Calculated properties

a Si dangling bond (backed by two Si and one Ge) near the interface of HfO2/SiO2 on Si0.75Ge0.25(001) strained to Si, 0.4 Å into the Si0.75Ge0.25 from interface 1, the upper (001) face of Si0.75Ge0.25 against SiO2, total charge 0, reaction: among the atoms of Si• + HF, a step that breaks Ge-Si, Hf-F and O-H and forms Si-F and Si-H; LC-ωPBE (remark: one path at one site in one model; not checked against measurements); energy of the initial state with respect to the neutral dangling bond plus free HF: -1.85 eV; energy of the reaction-path end point relative to the neutral dangling bond and HF at infinite separation: -0.88 eV; energy of the separated products relative to the separated reactants: 0.09 eV
dissociative electron attachment to gas-phase Zn(SiH<sub>3</sub>)<sub>2</sub> producing Zn(SiH<sub>3</sub>)⁻ and SiH<sub>3</sub>; ωB97M-V//ωB97X-D3(BJ) (remark: not checked against measurements); thermochemical threshold at 0 K: 1.58 eV
diamond cubic Si [Fd-3m], interstitial Zn; r²SCAN with HSE06 band edges (remark: a lower state may be missing; a charge may not be stable); (1+/2+) level relative to the valence band maximum: 0.27 eV; (1+/2+) level's depth below the conduction band minimum: 0.87 eV
bare Ir(111), O atom (bonded to H, and to 2 Ir of the surface) of intact adsorbed OH, coverage 0.98 per nm²; r²SCAN ΔSCF on r²SCAN+rVV10 geometries (remark: not checked against measurements); O 1s BE shift from O with 2 bonded H neighbors in H<sub>2</sub>O vapor (WF of the adsorbate-free surface added): -3.67 eV; initial-state O 1s binding energy shift (vs. O bound to 2 H in gaseous H<sub>2</sub>O, work function of the adsorbate-free surface added): 2.03 eV; core-hole relaxation component of the oxygen 1s binding energy shift relative to O bonded to 2 H in an isolated H<sub>2</sub>O molecule, vacuum-aligned by adding the work function of the adsorbate-free slab: -5.70 eV
amorphous gallium zinc oxide with an atomic Ga:Zn ratio of 5:1, Ga atom (bonded to 4 O at 1.82 to 1.97 Å), quenched sample no. 1, free of defects; HSE06 on r²SCAN geometries (remark: such values missed their lab check; a learned potential made the glass); ⁷¹Ga quadrupole coupling constant (C_Q): 22.1 MHz
aqueous-phase scission of the silicon–oxygen bond in Si(OSiH<sub>3</sub>)<sub>2</sub>F-OSiH<sub>3</sub> (a molecular model for SiO<sub>2</sub>) by H<sub>3</sub>PO<sub>4</sub>, with 3 extra explicit water molecules and 1 M etchant, via an associative route; ωB97M-V/C-PCM//B3LYP-D4 (remark: this method missed its lab check; in ωB97M-V/SMD it lies below a neighboring minimum, so is no barrier from that side); Gibbs free energy change from the isolated reactants to the second transition state (hydrogen transfer) at 25 °C: 62.7 kJ/mol; ΔG‡ for Si-O bond cleavage via TS3 measured from the separated reactants at 25 °C: 61.7 kJ/mol
reaction Mo(N(CH3)2)4* → Mo(N(CH3)2)3* + N(CH3)2* on Mo(110) precovered with 24.0 B per nm², 1.75 nm² of surface per periodic cell; r²SCAN+rVV10//rev-vdW-DF2 (remark: the same calculation in rev-vdW-DF2 missed its lab check on clean surfaces' barriers; the saddle has no imaginary mode on a rigid slab; the surface itself rearranges; the search may have missed a lower arrangement of the layer; the clean surface's value is doubtful); ΔΔE_TS (covered − clean, each vs. gas phase): 0.00 eV
alpha-quartz SiO2 [P3221], interstitial Na, charge +1, atom: O with 2 Si at 1.63 to 1.64 Å and 1 Na at 2.17 Å, 2.2 Å from the defect; HSE06 ΔSCF on r²SCAN geometries (remark: such values missed their lab check); O 1s core-electron binding energy shift (ΔCEBE) relative to the pristine lattice: 1.30 eV
Si• with Ge, O and Si back bonds near the interface of HfO<sub>2</sub>/SiO<sub>2</sub> on Si<sub>0.5</sub>Ge<sub>0.5</sub>(001) coherently strained to Si, 0.4 Å into the Si0.5Ge0.5 from interface 4, the lower (001) face of Si0.5Ge0.5 against SiO2, total charge 0, reaction: Si• + H2 → Si-H + H; r²SCAN + transition-state theory with a kT/h prefactor (remark: one path at one site in one model; the released atom ends up bonded, not free; the same calculation in HSE06 missed its lab check); log10 k<sub>f</sub> (k<sub>f</sub> in s⁻¹, ZPE-corrected) at 125 °C: 2.3; log10 k<sub>f</sub> (k<sub>f</sub> in s⁻¹, ZPE-corrected) at 400 °C: 6.9
InGaZnO4 [P2/m], Si on Ga's site next to interstitial O, Ga and Zn ordered in rows, charge -1, on the O site with 2 Ga at 1.89 to 1.90 Å and 2 Zn at 1.99 to 2.34 Å, atom: O with 1 Si at 1.70 Å, 1 Ga at 1.84 Å and 1 Zn at 2.03 Å, part of the defect; r²SCAN ΔSCF (remark: such values missed their lab check); O 1s core-level binding energy shift relative to the average over O sites in the perfect crystal: -1.12 eV; initial-state O 1s binding-energy shift with respect to the O site average in the pristine crystal: -1.63 eV; screening contribution to the O 1s binding-energy shift vs. the oxygen site average in the pristine crystal: 0.51 eV
atomic Sc adsorbed on Al/Sc-terminated Al3Sc(111) precovered with 13.8 Al per nm², 1.16 nm² of surface per periodic cell; r²SCAN+rVV10//rev-vdW-DF2 (remark: the same calculation in rev-vdW-DF2 missed its lab check on clean surfaces); E<sub>form</sub> relative to bulk Sc: 0.80 eV; adsorption energy penalty vs. the clean surface (positive = weaker binding): 0.40 eV
gaseous Si(NHtBu)(NMe2)3; PBE0-D3(BJ); d<sub>min</sub>(Si-N), central atom to ligand: 1.716 Å; upper end of the range of central Si to ligand N distances: 1.724 Å; IAO partial charge of the central Si atom: 1.48 e; Q<sub>Bader</sub> of the central Si: 3.16 e
Mo(NH)Br(ad) → Mo(NH)(ad) + Br(ad) on β-Mo<sub>2</sub>N(001) (Mo/N-terminated); rev-vdW-DF2 (remark: this method missed its lab check; the saddle has no imaginary mode on a rigid slab; the program warned about an electronic state); activation energy from the adsorbed reactant: 0.74 eV
HfCl4 adsorbed on bare monoclinic ZrO2(001), coverage 0.93 per nm², intact; r²SCAN+rVV10 (remark: not checked against measurements; partly dissociated, with a bond stretched by over 18%; the surface is metastable, as it has a lower form; a bond of the surface opens); adsorption energy E<sub>ads</sub> (negative = exothermic): -4.29 eV
gas-phase reaction ScMe3 + H2O → ScMe2(OH) + CH4; CCSD(T)//PBE0-D3(BJ) (remark: not checked against measurements; the reactants first form a complex; the barrier from the reactants' complex may be much higher); one-step activation enthalpy at 298 K relative to the separated reactants: -97.8 kJ/mol
NiSi<sub>2</sub>, type A step (close-packed edge, {100}-type riser) between (111) terraces, fluorite structure, unreconstructed, full Si-Ni-Si trilayer termination, single-layer step on vicinal (113), terrace width 5.5 Å, second most stable edge in PBEsol at midpoint chemical potentials, lowest-coordinated edge atom 5-fold Si, 1 excess Si per period relative to bulk and terraces, for the 8-fold coordinated Si atom (2.80 Å cutoff); PBEsol; atomic shift from the bulk-truncated position perpendicular to the vicinal plane (positive toward the vacuum): 0.07 Å; mean bond-length relaxation (d − d<sub>bulk</sub>)/d<sub>bulk</sub>: 0.8 %
Ca/Nb co-substituted wurtzite GaN with cation-site fractions of 16.7% Ca and 8.33% Nb, stress-free, Ga<sub>36</sub>Ca<sub>8</sub>Nb<sub>4</sub>N<sub>48</sub> SQS supercell, one configuration, monodomain; r²SCAN+rVV10 (remark: this method missed its lab check); piezoelectric coefficient d<sub>33</sub>: 6.9 pm/V; piezoelectric coefficient d<sub>31</sub>: -3.1 pm/V; piezoelectric coefficient d<sub>15</sub>: -4.9 pm/V; d<sub>33</sub>,f of a substrate-clamped film along the c axis: 4.31 pm/V
gaseous SiHCl3, 10 Pa in N<sub>2</sub> diluent (100 Pa); unimolecular rate theory on r²SCAN-D4//PBE0-D3(BJ) (remark: the same calculation in ωB97M-V missed its lab check on main-group rates); log10(total rate constant/s⁻¹) for single-step unimolecular thermal decomposition at 100 °C: -23.5; log10(total rate constant/s⁻¹) for single-step unimolecular thermal decomposition at 200 °C: -15.6; log10(total rate constant/s⁻¹) for single-step unimolecular thermal decomposition at 300 °C: -10.5; log10(total rate constant/s⁻¹) for single-step unimolecular thermal decomposition at 400 °C: -7.0; temperature needed for one-step unimolecular decomposition at a total rate of 0.01 s⁻¹: 640 °C
formation of VH(OH)Cl<sub>3</sub> from VOCl<sub>3</sub> and H<sub>2</sub> via gas-phase addition; ωB97M-V//ωB97X-D3(BJ) (remark: not checked against measurements); heat of reaction ΔH at 298 K: 96.5 kJ/mol; free enthalpy of reaction Δ<sub>r</sub>G at 100 °C and 1 bar: 134.8 kJ/mol; free enthalpy of reaction Δ<sub>r</sub>G at 200 °C and 1 bar: 145.3 kJ/mol; free enthalpy of reaction Δ<sub>r</sub>G at 300 °C and 1 bar: 155.9 kJ/mol; free enthalpy of reaction Δ<sub>r</sub>G at 400 °C and 1 bar: 166.4 kJ/mol
CdSe [F-43m], extrinsic stacking fault on (111); HSE06 on r²SCAN geometries (remark: not checked against measurements); fault energy per unit area: -1.0 mJ/m²
gas-phase dissociative ionization e⁻ + CH2CHO → CH2=C=O + H⁺ + 2 e⁻, parent molecule: vinoxy radical; CCSD(T)//ωB97X-D3(BJ) (remark: not checked against measurements); thermochemical threshold at 0 K: 15.12 eV
Mo<sub>3</sub>Al<sub>8</sub> [C2/m], migration of a lattice Al atom into a neighboring V_Al site, hop distance 2.69 Å, (Δx/a, Δy/b, Δz/c) = (0.04, -0.5, -0.19) for β = 101°, starting at the 4i Al site with closest neighbor Al at 2.65 Å and ending at the 4i Al site with closest neighbor Al at 2.68 Å; RPBE (remark: not checked against measurements); energy barrier E<sub>b</sub>: 0.46 eV; reverse migration barrier: 0.61 eV
fluorinated monoclinic HfO2(-111), with 18.3 F per nm², ligand transfer F* + Ga(NMe2)3 → NMe2* + GaF(NMe2)2, which hands NMe2 to a top Hf atom (originally bonded to 5 F and 3 O), 1.31 nm² cell; RPBE//r²SCAN+rVV10 (remark: not checked against measurements; the starting site has a lower form; the surface is metastable, as it has a lower form); initial-state adsorption energy E<sub>ads</sub> (negative values indicate binding): 0.64 eV; ΔE (separated reactants → separated products): 0.57 eV; energy change from the separated reactants to the products as adsorbed, desorption not included: -0.45 eV; desorption energy of the product molecule: 1.02 eV; ΔE<sub>rxn</sub> (separated reactants → separated products, lowest-energy surface configuration found): 0.39 eV
the aqueous cleavage of the Si-Si bond of Si(SiH3)F2-SiH3 (a cluster model of silicon) by F⁻ with NH4⁺, 3 further explicit waters, etchant at 1 mol/L, its parts already together, an alternative to the lowest path found, associative path; LC-ωPBE-D3(BJ)/SMD//B3LYP-D4 (remark: this method missed its lab check; rough, as a constrained structure stands in for a saddle); Gibbs energy of activation at 25 °C taken as the largest increase from the reactants or any preceding minimum: 80.6 kJ/mol